The etch step (*N)2(*NH)SiF + HF(g) → (*N)(*NH)SiF2 + *NH (HF breaking the Si-N back bond (to *N), with a neighbouring group of the surface as the proton's relay) on β-Si3N4(0001) with 6.0 OH and 6.0 NH per nm² (1.50 nm² cell) was studied in HSE06-D3(BJ)//r2SCAN+rVV10 with a ωB97M-V cluster correction (remark: not checked against measurements; the surface is metastable, as it has a lower form), where its adsorption energy of the pre-reaction complex (negative if exothermic) equals -0.54 eV and its energy of the product state with respect to the non-interacting reactants equals 0.21 eV. Within r2SCAN+rVV10, Ba-doped antipolar orthorhombic Pbca Hf$_{0.5}$Zr$_{0.5}$O$_2$ with 3.12% Ba on the cation sites and 1.56% charge-compensating O vacancies on the O sites (clamped to the polar phase's (111) plane at +1% biaxial strain, in its own lowest orientation, one quasi-random Zr16Hf15BaO63 cell) is found to have an effective number of nearest neighbors of O of 3.3 and an average bond length of O of 2.145 Å. the decomposition of chemisorbed or physisorbed AlH$_3$Cl to surface-bound AlH$_2$Cl and H on Al/Ru-terminated RuAl(110) was studied in r2SCAN+rVV10//rev-vdW-DF2 (remark: this method puts whole depositions too far uphill; the slab's lower magnetic state isn't used), where its surface reaction energy ΔE, each adsorbate in its own cell equals -1.14 eV. H interstitial in amorphous In-Si-O (In:Si = 5:1) (155-atom sample no. 2) was studied in r2SCAN + transition-state theory (remark: a learned potential made the glass; the activation energy is too high, to judge by measurements on In-Ga-Zn oxides), where its activation energy for defect diffusion (charge +1, 100–400 °C) equals 1.09 eV and its lg(D$_0$ / cm² s⁻¹), charge state +1, Arrhenius fit over 100–400 °C equals -2.4. Within HSE06 on r2SCAN geometries, a recoiling N atom in cubic BN (space group F$\bar{4}$3m, No. 216) (bonded to 4 B, 184-atom cell at 0 K, kicked about 3° off [-1-1-1], 3° from pointing at a bonded neighbour, on a line that passes 0.1 Å from the B atom 1.6 Å ahead, one trajectory after a recoil of 97.2 eV) (remark: not checked against measurements) is found to have a highest potential energy of any trajectory frame, referenced to the ideal crystal of 68.42 eV. C on Al's site next to Ca on Al's site in α-Al2O3 (space group R-3c) (charge -3, spin 1/2, about C1 symmetry, nucleus: Al with 6 O at 1.81 to 2.04 Å, 2.78 Å from the atom with the most spin) was studied in r2SCAN on HSE06 geometries, where its ²⁷Al quadrupolar coupling constant equals -3.26 MHz and its spin density integrated over the atom's Voronoi cell equals 0.011 electrons. Within r²SCAN, interfacial In at coincident Cu(111)/3C-SiC($\bar{1}$$\bar{1}$$\bar{1}$) (C-terminated) (most stable site, one solute atom per 0.72 nm², matched at 13:9 surface cells, rotated by 13.9°, SiC strained by -1.4% and -1.4%) (remark: an idealized interface, with no sites tried inside the SiC) is found to have a smallest In-C spacing around the In solute of 2.15 Å, a smallest In-Cu spacing around the In solute of 2.58 Å, a net Bader charge of the In solute of 0.61 e, a Hirshfeld spin moment of the In solute of 0.00 μ_B and a Voronoi volume V$_V$ of solute In of 12.7 Å^3. Nb on Zr's site in amorphous Zr41Si11N48 (mean over sites) was studied in r²SCAN (remark: not checked against measurements; a learned potential made the glass; some hops don't start from their lowest state; the electronic state varies in some hops; sites were chosen for an easy hop of the host's atom), where its energy barrier for hopping into an adjacent Zr vacancy equals 2.06 eV. the reaction Al(CH3)3* + MoO2I2* → Al(CH3)3I* + MoO2I* on Mo(111) was studied in rev-vdW-DF2 (remark: this method puts whole depositions too far uphill; a bond is so stretched that an adsorbate may be little more than its pieces; a pose with a barely broken bond is lower), where its surface reaction energy ΔE, each adsorbate in its own cell equals 2.01 eV. the elementary step CH$_3$CNCH$_2$* → CH$_3$C* + CH$_2$N* over Al/Cu-terminated CuAl$_2$(101) (θ phase) was studied in optB88-vdW//rev-vdW-DF2 (remark: not checked against measurements), where its surface reaction energy ΔE, each adsorbate in its own cell equals 0.17 eV. Within r2SCAN+rVV10, the reaction Si-H + H2S → Si-SH + H2 of one molecule with one Si-H bond in Si$_{40}$C$_{44}$H$_{60}$ model of a-SiC:H at 42 at% H (at one 1.51 Å bond picked as typical, with the attacked Si bonded to 1 H and 3 C, and the leaving H to 1 Si, at the transition state) (remark: the glass is a bond-switching model) is found to have a partial charge of the attacked silicon from Bader analysis of 2.68 e, a Bader charge on the leaving H atom of -0.30 e, an AIM charge on the sulfur atom from the reactant molecule of -0.43 e and a Bader effective charge of the H atom that undergoes transfer of 0.15 e. Lu on Hf's site next to Lu on Hf's site in monoclinic HfO2 (space group P21/c) (net spin 1 μB at charge +1 and 0 μB at charge 0) was studied in DD-r2SCAN (remark: the host also self-traps holes; such values missed their lab check), where its vertical hole photoionization energy of the defect in charge state +1 equals 2.33 eV. The band of the rock of SH2 bonded to Zn (mixed with the wag of SH2 bonded to Zn; 3 modes per cell) at the reacting site before the step S-H* + MoO2Cl2 → S-MoO2Cl* + HCl on zinc-blende ZnS(110), with one H2S for each top Zn, a third of them split into SH and H (1.2 nm² cell) was studied in PBEsol (remark: not checked against measurements), where its IR intensity per cell with the field normal to the surface equals 2.9 km/mol. monoclinic P21/c HfO$_2$ co-doped with Sr (3.12%) and W (3.12%) on the cation sublattice (stress-free, one quasi-random Hf30SrWO64 cell) was studied in HSE06 (remark: not checked against measurements), where its theoretical bandgap energy (counting any defect levels) equals 3.78 eV. Within optB86b-vdW on r2SCAN geometries, Ca on a lattice site (CaRu) in hexagonal Ru (space group P6$_3$/mmc, No. 194) (remark: not checked against measurements) is found to have a solution energy of Ca relative to bulk Ca of 2.40 eV. Ca on Ga's site in beta-Ga2O3 (space group C2/m) (on the Ga site with 6 O neighbours at a mean 2.00 Å, net spin 2 μB at charge +1 and 1 μB at charge 0, in a metastable form at charge 0) was studied in HISS (remark: such values missed their lab check), where its vertical luminescence energy for conduction-band electron capture, initial defect charge +1 equals 2.83 eV. Within r²SCAN, an O atom (bonded to 4 In; 3.99 Å from the defect) at interstitial H (charge -1; as a hydroxyl; nearest metals Zn at 2.5 Å, Zn at 2.5 Å, In at 2.6 Å, In at 2.9 Å and In at 3.1 Å) in In-Zn-O in the amorphous phase (In:Zn at. ratio 1:1) (remark: not checked against measurements; a learned potential made the glass; it may ionize in a larger cell; metals trap two of the electrons, and in HSE06 such forms are almost never as stable as charge +1; includes a lasting rearrangement of the glass; without the cell's charged background, about 0.2 eV higher per unit of positive charge; with the core hole its sign may differ) is found to have an O 1s XPS binding energy shift (initial-state approximation) referenced to the mean of all O sites in the defect-free film of 0.19 eV and an initial-state O 1s core-level binding energy shift relative to the same atom in the defect-free structure of -0.06 eV. Within r²SCAN, an O atom (bonded to 4 In; 2.89 Å from the defect) at interstitial H (charge -1; as a hydroxyl; nearest metals Zn at 2.4 Å, Zn at 2.4 Å, In at 2.6 Å, In at 2.7 Å and Ga at 3.1 Å) in amorphous mixed oxide of indium, gallium and zinc in the atomic proportions 5:1:6 (remark: such values missed their lab check; a learned potential made the glass; it may ionize in a larger cell; metals trap two of the electrons, and in HSE06 such forms are almost never as stable as charge +1) is found to have a NQCC C_Q for ¹⁷O of 2.64 MHz and an asymmetry parameter η of the electric field gradient tensor of 0.58. N on Si's site with added H near the interface of nitrided SiO2 on 4H-SiC(11-20) (2.3 Å into the 4H-SiC from interface 1) was studied in TASK (remark: one site in one model; a metastable level in HSE06; the same calculation in HSE06 missed its lab check), where its defect level (-1/-2) above E$_V$ of 4H-SiC equals 2.55 eV. Within r²SCAN, layered hexagonal (held flat) GaN with Mg on 4.17% of the cation sites and Ge on 4.17% of the cation sites (stress-free, one quasi-random Ga44Mg2Ge2N48 cell) (remark: not checked against measurements) is found to have an energy relative to the wurtzite phase of 475.4 meV per formula unit. gaseous BHEt2 (name: diethylborane) was studied in binary-encounter-Bethe (BEB) theory on G0W0 levels//ωB97X-D3(BJ) (remark: not checked against measurements), where its σ$_{ion}$ (total, electron impact, 12 eV) equals 0.203 Å², its σ$_{ion}$ (total, electron impact, 15 eV) equals 1.58 Å², its σ$_{ion}$ (total, electron impact, 20 eV) equals 5.07 Å², its σ$_{ion}$ (total, electron impact, 30 eV) equals 10.1 Å², its σ$_{ion}$ (total, electron impact, 50 eV) equals 14.0 Å² and its σ$_{ion}$ (total, electron impact, 70 eV) equals 14.7 Å². Sc on Hf's site in HfZrO4 (space group Pc) (polar orthorhombic phase, Hf and Zr in alternate (001) planes, charge 0, spin 1/2, about C1 symmetry, nucleus: Sc with 7 O at 2.11 to 2.32 Å, part of the defect, 2.16 Å from the atom with the most spin) was studied in r2SCAN on HSE06 geometries (remark: not checked against measurements; a lower, rearranged state exists), where its C$_Q$(⁴⁵Sc) equals 8.49 MHz. BN in the cubic F-43m structure with 1.56% of the B atoms replaced by Si (1.3×10²¹ cm⁻³) (periodic array of neutral dopants, at the undoped r2SCAN lattice, no spin-orbit coupling) was studied in LAK on r2SCAN geometries (remark: not checked against measurements), where its doped-to-undoped band velocity ratio at the Fermi surface, corrected for supercell band folding equals 0.99, its spectral weight of the unfolded band at the Fermi surface equals 95 %, its silicon admixture in the band at the Fermi energy equals 7.1 % and its wavefunction weight of the undoped band on the replaced atom at k$_F$ equals 1.0 %. Within r2SCAN+rVV10, the reaction Br* + H* → HBr(g) (recombinative desorption) at two neighbouring top atoms (Si-Br and Si-H) on silicon (111) passivated with hydrogen except at the sites involved (1.15 nm² cell) (remark: not checked against measurements) is found to have an energy of the separated products relative to the initial state of 3.29 eV, a reaction energy to the adsorbed products, before desorption of 3.10 eV and an energy of desorption of the volatile reaction product of 0.19 eV.